Simulation summary

| compound | symmetry | system | theory | remark | result |
|---|---|---|---|---|---|
| AgSb | Pmma | - | PBEsol | - | optical constant n at 193 nm 0.860; k (193 nm) 1.946 |
| Ag₃Mg₃Pt₂ | R3̄m | 1 + 1 superlattice | r2SCAN | doubtful: two programs disagree under PBEsol | optical constant n at 193 nm 1.052 |
| Al₂AsGa₂N₂P | Amm2 | 1 + 1 superlattice | r2SCAN+rVV10 | doubtful | optical constant n at 193 nm 2.392 |